Computed values

formula	space group	case	theory	remark	result
MoOCl₄* dissociation to MoCl₄* + O* on O/Mo(321) with an initial coverage of 10.8 O atoms/nm²	-	1.11 nm² cell	harmonic transition-state theory on rev-vdW-DF2	this method missed its lab check on clean surfaces' barriers; the layer rearranges into a higher form than its reference, and a lower one may exist; it may split as it lands; the barrier may be far too high, as the top wasn't joined to the reactant; no saddle, as the path falls straight to the products; may be too fast, as any rise to the separated fragments isn't counted	log10 of the forward rate constant in s⁻¹ (200 °C) 6.3; log10 of the forward rate constant in s⁻¹ (300 °C) 7.4; log10 of the forward rate constant in s⁻¹ (400 °C) 8.2
the gas-phase reaction AlHF2 → AlHF + F	-	-	r²SCAN-D4//PBE0-D3(BJ)	not checked against measurements	bond dissociation enthalpy at 298 K 643.7 kJ/mol
ruthenium monosilicide	Pm3̄m, #221	boron interstitial migration, at the highest saddle for diffusion in three dimensions, B next to 3 Si and 2 Ru	DFT-r2SCAN	-	shortest B-Si distance 1.86 Å; shortest B-Ru distance 1.94 Å; distance of B from the nearest ideal Si site 1.43 Å; length of B's hop 2.06 Å
titanium nitride	Fm3̄m, #225	bound F–vacancy pair, with the vacancy on the N site,	DFT-r2SCAN	not checked against measurements	log10 of the vacancies per host atom needed to trap half of the F (100 °C) -77.8; log10 of the vacancies per host atom needed to trap half of the F (400 °C) -43.6; log10 of the vacancies per host atom needed to trap half of the F (800 °C) -27.7
gas-phase reaction WF5(OMe) → WF5 + OMe	-	-	PBE0-D3(BJ)	not checked against measurements	bond dissociation enthalpy at 298 K 364.4 kJ/mol; reaction entropy at 298 K and 1 bar 184 J/(mol K)
Langmuir–Hinshelwood step SiH₄* + Cl* → SiH₃* + HCl* on the Si termination of RhSi(011) (structure type MnP, lattice constants b < a < c)	-	-	harmonic transition-state theory on rev-vdW-DF2	this method missed its lab check on barriers	log10 of the forward rate constant in s⁻¹ (200 °C, per site at unit coverages) -1.7; log10 of the forward rate constant in s⁻¹ (300 °C, per site at unit coverages) 1.0; log10 of the forward rate constant in s⁻¹ (400 °C, per site at unit coverages) 2.9; log10 of the backward rate constant in s⁻¹ (300 °C, per site at unit coverages) 3.0
ZB gallium arsenide	-	interstitial iridium atom (Irᵢ), net spin 1 μB at charge +2 and 2 μB at charge +1	HISS	the spin is unsure; such values missed their lab check	relaxation energy (charge +2, from the geometry of charge +1) 0.13 eV; Huang Rhys factor (charge +2, from the geometry of charge +1) 8.7; effective phonon energy (charge +2, along the +2/+1 configuration coordinate) 14 meV; relaxation energy (charge +1, from the geometry of charge +2) 0.14 eV; Huang Rhys factor (charge +1, from the geometry of charge +2) 8.9; effective phonon energy (charge +1, along the +2/+1 configuration coordinate) 14 meV
TS2 for Si–N bond cleavage in Si(NHSiH₃)F₂–NHSiH₃ (silicon nitride cluster model) by OH⁻ in water	-	3 further explicit waters, etchant at 1 mol/L, associative path; at this point: H transfer	ωB97M-V/SMD//B3LYP-D4	-	Si-N Wiberg bond order (bond to the leaving group) 0.51; intrinsic atomic orbital charge on the central Si 1.87 e; intrinsic atomic orbital charge on the leaving N -1.04 e
diamond cubic silicon	-	substitutional aluminum complexed with an interstitial cobalt atom (Al_Si–Coᵢ), charge 0, spin 1, about C3v symmetry, nucleus: Si with 4 Si at 2.35 to 2.36 Å, 4.48 Å from the atom with the most spin, mean of 6 alike	DFT-HSE06	-	net spin on the atom (in its Voronoi cell) 0.007 electrons; net s spin on the atom (in its PAW sphere) 0.001 electrons; net p spin on the atom (in its PAW sphere) 0.002 electrons
wz-Al₀.₇₅Sc₀.₂₅N with a cation-site La concentration of 2.08%	-	stress-free, one quasi-random Al35Sc12LaN48 cell	r²SCAN+rVV10	-	mean Born effective charge of Al (perpendicular to c) 2.62 e; mean Born effective charge of Al (along c) 2.74 e; mean Born effective charge of Sc (perpendicular to c) 3.01 e; mean Born effective charge of Sc (along c) 3.26 e; mean Born effective charge of La (perpendicular to c) 3.82 e; mean Born effective charge of La (along c) 3.87 e
polar orthorhombic (Pca21) ZrO2 with Ga on 3.12% of the cation sites and Ta on 3.12% of the cation sites	-	stress-free, one quasi-random Zr30GaTaO64 cell, uniform polarization reversal with the polar and spacer layers swapping roles	DFT-PBEsol	the same calculation in r2SCAN+rVV10 missed its lab check; another path to the same state is lower; real films switch at far lower fields	intrinsic coercive field from the path's steepest slope (forward) 13.3 MV/cm; intrinsic coercive field from the path's steepest slope (backward) 13.3 MV/cm
ZrO2	P42/nmc	Cu on Zr's site	DFT-HSE06	less sure for a partly filled d or f shell; the host's gap may be too narrow; this method missed its lab check	transition level above valence band (-2/-3) 3.79 eV; transition level below conduction band (-2/-3) 1.94 eV
isolated system of one neutral calcium atom and one neutral krypton atom	-	lowest electronic state found	scalar-relativistic r²SCAN	-	highest occupied orbital energy (3.25 Å apart) -3.51 eV; highest occupied orbital energy (3.5 Å apart) -3.60 eV; highest occupied orbital energy (3.75 Å apart) -3.67 eV; highest occupied orbital energy (4 Å apart) -3.73 eV
adsorbed Ta cluster of size n = 2 on Ti(0001)	-	lowest form found, unreacted with the surface	DFT-PBEsol	the same calculation in r2SCAN+rVV10 missed its lab check; includes a change of the slab's own moment; the program warned about an electronic state; the slab's magnetism may be an artefact	binding energy per atom against isolated adatoms (positive if bound) 0.62 eV; energy to detach one atom as an isolated adatom 1.23 eV; energy per atom relative to the bulk metal 1.45 eV; binding energy per atom against free atoms (positive if bound) 7.48 eV
the reaction Co(CH2CHCH)* → Co* + CH2CHCH* on Co/Si-terminated CoSi(100)	-	-	rev-vdW-DF2	-	Co-C distance in the transition state (breaking bond) 2.48 Å; magnitude of the transition state's imaginary frequency (rigid slab) 64 cm-1; net Bader charge on the adsorbate in the transition state -1.02 e; zero-point correction to the forward barrier -0.07 eV
gas-phase dissociation iPrCpH⁺ → C8H11⁺ (SMILES C[C](C)C1=CC=CC1) + H	-	parent molecule: 1-isopropylcyclopentadiene	ωB97M-V//ωB97X-D3(BJ)	not checked against measurements	dissociation energy at 0 K 1.80 eV
Σ29 (423)[11-2] symmetric tilt grain boundary in fcc Au	-	-	PBEsol + Landauer transport	the same calculation in r2SCAN missed its lab check	specific resistance 0.328 fΩ m²; mean electron reflection probability 22.0 %; Landauer conductance per area 0.6719 ×10¹⁵ S/m²
bare C54-TiSi2(001)	-	surface Ti atom (bonded to 7 Si, and to F of the adsorbate; level with the adsorbate-free surface's top heavy atom) beside intact adsorbed SiF4, coverage 0.64 per nm²	r²SCAN ΔSCF on r²SCAN+rVV10 geometries	its lab check passed, but had no case like this; the thin slab distorts; the surface is metastable, as it has a lower form; its calibration, in a metal, may not carry over; a bond of the surface opens	core-level Ti 2p3/2 binding energy (from the Fermi level, calibrated to one measured line) 454.13 eV
a-InGaZnO (In:Ga:Zn = 5:1:6)	-	O atom (bonded to 2 In and 2 Zn; 3.12 Å from the defect) at an O vacancy (charge +2; the missing O was bonded to 1 In and 3 Zn; nearest metals Zn at 1.8 Å, Zn at 2.4 Å, Zn at 2.5 Å, Zn at 2.9 Å and In at 3.2 Å)	DFT-r2SCAN	such values missed their lab check; a learned potential made the glass	quadrupole coupling C_Q of ¹⁷O -2.06 MHz; field-gradient asymmetry η 0.21
amorphous TiO₂ with 4.1 OH/nm²	-	reaction [C4H9O3P]H* + Ru(EtCp)2 → [C4H9O3P]Ru(EtCp)* + EtCpH (Ru(EtCp)2 = bis(ethylcyclopentadienyl)ruthenium) at a full inhibitor layer of butylphosphonic acid (bound by BuPO3H2 + OH* → PC4H10O3* + H2O; 3.4 per nm²), 1.46 nm² cell, gas at 10 Pa	transition-state theory on HSE06-D3(BJ)//r²SCAN+rVV10	not checked against measurements; one patch of a glass that a learned potential made; with estimated vibrations	log10 of the net rate per site in s⁻¹, ignoring competing reactions (150 °C) -26.5; log10 of the net rate per site in s⁻¹, ignoring competing reactions (250 °C) -21.8; log10 of the net rate per site in s⁻¹, ignoring competing reactions (350 °C) -18.5
gaseous InF(OH)2⁺	-	doublet, cation of: fluorodihydroxoindium	ωB97X-D3(BJ)	-	Hirshfeld charge on the In atom 1.10 e; Hirshfeld charge on the F atom -0.25 e; least positive Hirshfeld charge on one hydroxo ligand -0.12 e; most positive Hirshfeld charge on one hydroxo ligand 0.28 e; Hirshfeld spin population on the In atom 0.02; Hirshfeld spin population on the F atom 0.00
wet-etch step in which aqueous F⁻ breaks the Ge-O bond of the SiGe cluster model GeH₂(SiH₃)-OH	-	3 further explicit waters, etchant at 1 mol/L, associative path	B3LYP-D4/C-PCM	this method missed its lab check; rough, as its top isn't a saddle	Gibbs energy rise at 25 °C (between the two points that set ωB97M-V's barrier) 83.2 kJ/mol
alpha-gallium(III) oxide	R3̄c, #167	zirconium-on-gallium substitution (Zr_Ga), charge +1, no free-carrier scattering, 1e20 defects/cm³, averaged over directions	r²SCAN + T-matrix and Boltzmann transport	this method missed its lab check on dopants that give free carriers; the defect's scattering is probably a little low	lattice thermal conductivity at 200 K 24.8 W/(m K); lattice thermal conductivity at 400 K 11.1 W/(m K); lattice thermal conductivity at 600 K 7.27 W/(m K)
acetylacetone (enol) adsorbed on amorphous Si3N4 with 4.3 NH2 and 4.3 NH per nm²	-	coverage 0.86 per nm², intact	rev-vdW-DF2//r²SCAN+rVV10	not checked against measurements; one small patch, and a learned potential made the glass; the surface is metastable, as it has a lower form	adsorption energy (negative if bound) -0.63 eV